{"formula": "SrLuPt₂Ga₂", "sg": "No. 164", "xc": "DFT-r2SCAN", "c-axis resistivity–mean free path product [10⁻¹⁶ Ω m²]": 30.48}
{"formula": "Nb4Se3S", "sg": "P-6m2", "case": "at 5 GPa", "xc": "v2-sregTM", "remark": "doubtful: the average over energy may be far from the value at the Fermi level itself, and can even change the other way", "density of states N(E) averaged over approximately E_F ± 0.2 eV [states/eV per atom]": 0.512}
{"formula": "Sc₂B₃C", "sg": "No. 44", "xc": "DFT-HSE06", "ΔE_f [eV atom⁻¹]": -0.82}
{"formula": "Sr₄PbSe₅", "sg": "No. 87", "xc": "MACE-MPA-0 (machine-learned potential)", "remark": "without LO-TO splitting", "highest-frequency Γ mode without LO–TO splitting [cm^-1]": 135}
{"formula": "TiGeO4", "sg": "Cmmm", "case": "-1.5% uniaxial strain along [001]", "xc": "rMS-RPBEl", "total energy per atom referenced to zero strain [meV per atom]": 3.268, "uniaxial stress (+ tensile, − compressive) [GPa]": -6.204}
{"formula": "LaScNi₂Ga₂", "sg": "No. 164", "xc": "DFT-HSE06", "calculated electronic band gap [eV]": 0.00}
{"formula": "lithium aluminum disulfide", "sg": "No. 166", "xc": "DFT-PBEsol", "mean atomic volume [Å^3/atom]": 15.7}
{"formula": "CdZnGeS₄", "sg": "No. 82", "xc": "DFT-r2SCAN", "ΔE_f [eV atom⁻¹]": -0.70}
{"formula": "Al₄GaPAs₄", "sg": "No. 160", "xc": "DFT-PBEsol", "ΔE_f [eV atom⁻¹]": -0.43}
{"formula": "Ba₃LaO₄", "sg": "No. 139", "xc": "DFT-PBEsol", "remark": "without LO-TO splitting", "highest-frequency Γ mode without LO–TO splitting [cm^-1]": 326}
{"formula": "C49 hafnium digermanide", "case": "-0.75% equibiaxial strain in (001)", "xc": "HISS", "density of states N(E) averaged over approximately E_F ± 0.2 eV [states/eV per atom]": 0.250, "total energy per atom referenced to zero strain [meV per atom]": 1.504, "direction-averaged in-plane stress σ_ip (positive for tension) [GPa]": -1.713}
{"formula": "Ta₂Pb", "sg": "No. 63", "xc": "DFT-HSE06", "density of states N(E) averaged over approximately E_F ± 0.2 eV [states/eV per atom]": 0.343, "G_VRH [GPa]": 76.99, "VRH-averaged elastic modulus E [GPa]": 200.6, "VRH Poisson's ratio": 0.303, "aggregate compressional wave velocity V_P [km/s]": 4.106, "polycrystalline transverse sound velocity [km/s]": 2.184}
{"formula": "sodium hydroselenide", "sg": "No. 160", "xc": "PET-OMAD-S (machine-learned potential)", "ΔE_f [eV atom⁻¹]": -0.59, "lab value": "NaHSe (phase not stated): formation enthalpy = -27.8 kcal/mol (298 K)"}
{"formula": "MgTiRu₂", "sg": "No. 123", "xc": "PET-OMat-S (machine-learned potential)", "mean atomic volume [Å^3/atom]": 15.0}
{"formula": "CaCu₂SiS₄", "sg": "No. 121", "xc": "DFT-r2SCAN", "mean atomic volume [Å^3/atom]": 19.6}
{"formula": "Ba4SSe3", "sg": "R-3m", "xc": "DFT-HSE06", "calculated min. direct gap [eV]": 3.076, "directional harmonic mean hole mass ⟨1/m_h*⟩⁻¹ [m_0]": 0.529}